## ZrGeO4 (I41/a), Mn substituting for Ge, 1 in 4
r²SCAN results
net spin moment of the cell: 3 μB
largest spin moment on one atom: 2.520 μB

## chalcopyrite ZnSiAs2 (I-42d), Ge substituting for Zn, 6.25% Ge
WC results
net spin moment of the cell: 0.001 μB
largest spin moment on one atom: 0.001 μB

## V₃BaO₈ (P2₁/m, no. 11), Zn on the vanadium site (site 3 of 3), site fraction 1/12
r²SCAN results
net spin moment of the cell: 1 μB
largest spin moment on one atom: 0.377 μB

## ZnPt₂Ti₃ (Pmma, no. 51), Zr on the Ti site (next to 4 Pt, 4 Ti and 4 Zn), site fraction 1/12
r²SCAN results
remark: doubtful
net spin moment of the cell: 7.13 μB
largest spin moment on one atom: 0.628 μB

## UI2O8 (P21/c), P substituting for O (site 2 of 4), 1 in 32
GGA-PBEsol results
net spin moment of the cell: 1 μB
largest spin moment on one atom: 0.408 μB

## Ba2MgUO6 (Fm-3m), In substituting for Mg, 1 in 4
GGA-PBEsol results
net spin moment of the cell: 1 μB
largest spin moment on one atom: 0.278 μB

## MoOCl4 (I4), Nb substituting for Mo, 1 in 4
r²SCAN+D3(BJ) results
net spin moment of the cell: 1 μB
largest spin moment on one atom: 0.163 μB

## RhNaSe₂ (R-3m, no. 166), Cr on the Rh site, site fraction 1/7
TASK results
net spin moment of the cell: 3.005 μB
largest spin moment on one atom: 3.446 μB

## H2CuFe2As2O10 (P-1), P substituting for As, 1 in 4
r²SCAN results
remark: not the ground state
net spin moment of the cell: 22 μB
largest spin moment on one atom: 4.044 μB

## SiO₂ (P-1, no. 2), Pt on the Si site (site 1 of 2), site fraction 1/12
LDA results
net spin moment of the cell: 2 μB
largest spin moment on one atom: 0.860 μB

## ZnCdRb₂F₆ (Fm-3m, no. 225), In on the Cd site, site fraction 1/4
r²SCAN results
net spin moment of the cell: 0.925 μB
largest spin moment on one atom: 0.393 μB

## alpha-PbO2-type SnO₂ (Pbcn, no. 60), Au on the Sn site, x_Au = 12.5%
r²SCAN results
net spin moment of the cell: 1 μB
largest spin moment on one atom: 0.400 μB

## ordered Mg₀.₁₂₅Zn₀.₈₇₅O (R3m, no. 160), Co on the Zn site (site 4 of 7), site fraction 1/21
GGA-PBEsol results
remark: doubtful: the moment doesn't fit the electron count, so bands are partly filled on this k-mesh
net spin moment of the cell: 3.125 μB
largest spin moment on one atom: 2.422 μB

## NiTeO4 (P21/c), S substituting for O (next to 2 Ni and 1 Te), 1 in 24
r²SCAN+rVV10 results
net spin moment of the cell: 0.000 μB
largest spin moment on one atom: 1.681 μB

## wurtzite InP (P63mc), Te substituting for In, 1 in 24
r²SCAN results
net spin moment of the cell: 1 μB
largest spin moment on one atom: 0.270 μB

## VOF (P4₁2₁2, no. 92), neutral Li interstitial, supercell size: 24 atoms
r²SCAN+rVV10 results
net spin moment of the cell: 17 μB
largest spin moment on one atom: 1.784 μB